Computed values

GGA-PBEsol predicts that a slab cut parallel to the (010) plane of NbZr3Hf (with a thickness of about 14 Å, orientation given in the ordered crystal's own axes) has a unit-cell parameter a of 3.070 Å, a length of lattice vector b of 9.822 Å, an average nearest-neighbor distance of 2.837 Å and a thickness t measured between outermost atomic centres of 13.31 Å. OFR2 predicts that a neutral selenium monovacancy (V_Se) (site 5 of 5) in rhombohedral Zn6MgSe5Te2 [R3m] (calculated in a cell of 42 atoms) has a calculated largest E_g near the Fermi energy of 0.500 eV and a calculated energy separation between the highest filled and lowest empty states of 0.500 eV. HSE06 hybrid DFT gives a neutral tellurium monovacancy (V_Te) in tetragonal Pd5MgTe [P4/mmm] (calculated in a cell of 28 atoms) a near-Fermi-level density of states (DOS, window half-width ≈ 0.4 eV) of 0.320 states/eV per atom. rev-vdW-DF2 predicts that the (100) surface of V3PtN [C2/m] (17.6 Å film) (remark: doubtful: it includes the strain energy of another functional's geometry) has an E_surf of 2.8 J/m^2. BLYP gives lead incorporated on the aluminum sublattice (Pb_Al) (next to 4 P) in orthorhombic Al4NP3 [Amm2] (sublattice concentration 1/24) a calculated energy separation between the highest filled and lowest empty states of 0.000 eV. MACE-MPA-0+D3(BJ) (machine-learned potential) gives cubic AlCoVTi [F-43m] a speed of sound (longitudinal, polycrystalline) of 7.022 km/s, a polycrystalline transverse sound velocity of 3.676 km/s and a Debye temperature from elastic constants of 523.3 K. r2SCAN+SOC gives Sr2Ca6IrPd [Fm-3m] a near-Fermi-level density of states (DOS, window half-width ≈ 0.4 eV) of 0.693 states/eV per atom. PET-MAD-S 1.6 (machine-learned potential) predicts that Fr3RbCuAg3 [Fmmm] has an ω_max(Γ) of the simulation cell of 69.77 cm-1 and an energy relative to the composition-weighted average of Fr3RbAg4 and Fr3RbCu4 in their Pmmm forms of -0.514 meV per atom.